Calculated properties

intermetallic Ti5Pd5Pt2 (C2/m) / DFT-r2SCAN / states at the Fermi level per eV per atom of its element (Ti 3d): 1.24 / states at the Fermi level per eV per atom of its element (Pd 4d): 0.23 / states at the Fermi level per eV per atom of its element (Pt 5d): 0.22